First-principles data

When the complex formed by a lithium interstitial defect and a silver substitutional on zinc (Li(i)–Ag(Zn)) in wurtzite zinc oxide (P63mc) (charge +1, spin 1/2, about Cs symmetry, nucleus: Zn with 4 O at 1.94 to 2.03 Å, 2.79 Å from the atom with the most spin) is calculated with r²SCAN on HSE06 geometries (remark: the isotropic part lacks core polarization), the isotropic hyperfine coupling constant of ⁶⁷Zn is -10.2 MHz and the axial component (A∥ − A_iso)/2 of the ⁶⁷Zn hyperfine tensor is -1.65 MHz.

When W on Ga's site in InGaZnO4 (P2/m) (Ga and Zn ordered in rows, charge +2, spin 1/2, about Cs symmetry, nucleus: Zn with 4 O at 1.92 to 2.06 Å, 3.3 Å from the atom with the most spin, mean of 2 alike) is calculated with HSE06 (remark: sensitive to the k-mesh; the isotropic part lacks core polarization), the isotropic hyperfine coupling constant of ⁶⁷Zn is 1.30 MHz and the axial component (A∥ − A_iso)/2 of the ⁶⁷Zn hyperfine tensor is 0.11 MHz.

When the complex formed by a zinc substitutional on aluminum and a zinc substitutional on aluminum (ZnAl–ZnAl) in wurtzite aluminum nitride (charge -1, spin 1/2, about Cs symmetry, nucleus: Zn with 4 N at 1.97 to 2.10 Å, part of the defect, 2.1 Å from the atom with the most spin) is calculated with HSE06 (remark: the isotropic part lacks core polarization), the isotropic hyperfine coupling constant of ⁶⁷Zn is -39.1 MHz and the axial component (A∥ − A_iso)/2 of the ⁶⁷Zn hyperfine tensor is 7.54 MHz.